Calculated properties

clean Mo(110), reaction TaCl5 → TaCl4* + Cl* (dissociative adsorption), 1.12 nm² supercell by r²SCAN+rVV10 (remark: not checked against measurements; other bonds change too) → ΔE_rxn from the separated reactants to the product -5.43 eV